DFT results

Calculations on the (103) orthorhombic Mn₂CoPb surface (space group Imm2) with r²SCAN yield a surface energy of 0.8 J/m2.

With r²SCAN, we obtain for trigonal Sc₂In₄O₉ (space group P3̄c1) a bulk modulus of 181 GPa.

Calculations on monoclinic Cu₂CdSnSe₃S (space group Cm) with r²SCAN yield a net moment of 0.0 μB/atom.

With AFQMC on cohesion (with the RPA's size correction), we obtain for monoclinic Be₂Ge₂AsP₃ (space group C2) a cohesive energy by AFQMC of 3.91 eV per atom and a share of the cohesive energy that comes from correlation of 44 %.

With r²SCAN, we obtain for rhombohedral Ag₃MoO₃F₃ (space group R3) a net moment of 0.0 μB/atom.

Calculations on orthorhombic dicobalt nitride (space group Pnnm) with r²SCAN yield a largest atomic moment of 1.10 μB, a magnetisation of 0.00 T, a size of the spin polarisation at Fermi level of 0.00 % and a lead of parallel spins over the best other order of -28 meV per magnetic atom.

Calculations on the (0001) rhombohedral strontium orthoborate surface (space group R3̄c) with r²SCAN yield an ionization energy of 4.7 eV.

Calculations on hexagonal V₄GaSnC₂ (space group P6̄m2) with r²SCAN yield a density of 6.88 g/cm³, an energy above competing phases of 46 meV/atom, a cohesive energy of 5.46 eV/atom and a states at Fermi level of 0.59 per eV per atom.

Calculations on cubic FePd₆Bi (space group Fm3̄m) with r²SCAN yield a volume of 16 Å³/atom.

With r²SCAN, we obtain for YMgNi4 (space group F-43m) a shear modulus of 63 GPa and a Young's modulus of 163 GPa.

With isotropic Eliashberg theory in r2SCAN, we obtain for tetragonal Ta₂Te (space group P4/nmm) a superconducting temperature by isotropic Eliashberg theory in r2SCAN of 11.1 K.

With r²SCAN, we obtain for rhombohedral PbNiF₆ (space group R3̄) an energy of formation of -2.2 eV/atom.

Calculations on trigonal HfNb₂C₃ (space group P3̄m1) with r²SCAN yield an energy of formation of -0.8 eV/atom.

With spin-polarised G0W0@HSE06, we obtain for Li2VF5 (space group C2/c) a margin from the conduction edge up to the lowest empty d level by G0W0 from HSE06 of 0.00 eV.

Calculations on BaScO3 (space group Pm-3m) with r²SCAN yield a net moment of 0.2 μB/atom.

Calculations on orthorhombic Mn₅Ir (space group Cmmm) with SCAN yield an energy of formation of -0.2 eV/atom.